Simulation summary

compound, functional, remark, forward activation barrier from the adsorbed reactant [eV]
splitting of an adsorbed NCCN molecule into 2 CN adspecies on Ru(0001), r2SCAN+rVV10//rev-vdW-DF2, the same calculation in rev-vdW-DF2 missed its lab check, 0.31
breakdown of MoH(CO)2 already adsorbed on molybdenum (110) into MoH(CO)* and CO*, optB88-vdW//rev-vdW-DF2, the same calculation in rev-vdW-DF2 missed its lab check, 0.45